Pt5ScTi4 (P4/mmm, tetragonal)
functional: r²SCAN
shear modulus: 89.6 GPa
Young's modulus: 233 GPa
Poisson ratio: 0.30
density: 12.8 g/cm³
hydrostatic bulk modulus: 195 GPa
universal anisotropy index: 0.61

Sc4Rh3Pd (P4/mmm)
functional: r²SCAN
shear modulus: 51.0 GPa
Young's modulus: 137 GPa
Poisson ratio: 0.34
density: 7.32 g/cm³
hydrostatic bulk modulus: 142 GPa
universal anisotropy index: 0.29

CaGe3Ni (I4mm, tetragonal)
functional: r²SCAN
shear modulus: 39.4 GPa
Young's modulus: 103 GPa
Poisson ratio: 0.31
density: 5.83 g/cm³
hydrostatic bulk modulus: 88.1 GPa
universal anisotropy index: 0.08

AuNbF10 (P-1)
functional: r2SCAN+rVV10
shear modulus: 7.2 GPa
Young's modulus: 18.6 GPa
Poisson ratio: 0.28
density: 4.63 g/cm³
hydrostatic bulk modulus: 13.9 GPa
universal anisotropy index: 1.4